r2SCAN gives Zr6MnSn2 [P-62m] a volume of 21.5 Å³/atom.

r2SCAN0 gives CdHg₃S₈Zn₄ [P3m1, #156] a theoretical widest gap near the Fermi level of 2.129 eV and a theoretical gap between filled and empty levels of 2.129 eV.

PBEsol+DMFT predicts that a neutral chromium-on-zirconium antisite defect (site 3 of 3) in CrN₇Zr₆ [R3̄m, #166] (42-atom supercell) has a largest lasting moment of a d shell in the paramagnet of 2.580 μB and a largest instantaneous moment of a d shell of 2.849 μB.

WC predicts that a hafnium atom occupying a zirconium lattice site in NZn₃Zr₃ [Fd3̄m, #227] (on 1 of 12 sublattice sites) has a density of states within about 0.4 eV of the Fermi level of 0.651 states/eV per atom.

PBEsol predicts that the (100) surface plane of Hf₈Sn [I4/mmm, #139] (slab thickness = 18.9 Å) has a density of states within about 0.2 eV of the Fermi level of 1.083 states/eV per atom.

PBEsol gives a neutral Cd vacancy (site 2 of 2) in MgCd2Hg2S5 [Imm2] (30-atom cell) (remark: doubtful) a net spin moment of the cell of 0.414 μB and a largest spin moment on one atom of 0.064 μB.

HSEsol gives AlCo₄Ga₂Mn [P4/mmm, #123] (remark: doubtful: it includes the strain energy of another functional's geometry) an energy of mixing from Co2MnGa and Co2AlGa in the Fm-3m structure of -10.71 meV/atom.

HSE06 gives a hafnium atom occupying an yttrium lattice site in BiIrY [P31m, #157] (on 1 of 9 sublattice sites) (remark: doubtful: it includes the strain energy of another functional's geometry) a substitution energy of 0.52 eV.

PBEsol predicts that a neutral vacant arsenic site (site 7 of 8) in Al₃As₈In₅ [Cm, #8] (32-atom supercell, elemental reference states) has a formation energy of 2.43 eV.

HSE06 gives the (10-10) surface of Co3Ni [P63/mmc] (8.5 Å film) a theoretical band gap of 0.00 eV.

BEEF-vdW predicts that a gold atom occupying a zinc lattice site (12-fold site) in AgCu₄Zn₈ [C2/m, #12] (on 1 of 16 sublattice sites) has a density of states within about 0.4 eV of the Fermi level of 0.238 states/eV per atom.

PET-OMAD-S (machine-learned potential) gives Cu₂Ru₃TaTi₄ [R3m, #160] an elastic constant C44 of 32.29 GPa, a Poisson's ratio (Hill average) of 0.401, a longitudinal speed of sound in a polycrystal of 4.989 km/s, a transverse speed of sound in a polycrystal of 2.033 km/s and an elastic Debye temperature of 281.7 K.